Simulation summary

Within HSE06, Ag2Al2STe3 (space group P1) (P1 order with 50% unlike pairs) is found to have a configurational energy (C2 ordering taken as zero) of -0.001 meV/atom.